Within PBEsol on HSE06 geometries, the aluminum–yttrium complex (AlLa–YLa) in hexagonal La₂O₃ (charge -1, spin 1/2, about Cs symmetry, nucleus: La with 7 O at 2.34 to 2.74 Å, 6.64 Å from the atom with the most spin, mean of 2 alike) (remark: the isotropic part lacks core polarization) is found to have a ¹³⁹La Fermi contact hyperfine coupling of 15.4 MHz and a ¹³⁹La dipolar hyperfine term A_dip (A∥ = A_iso + 2A_dip) of -0.25 MHz.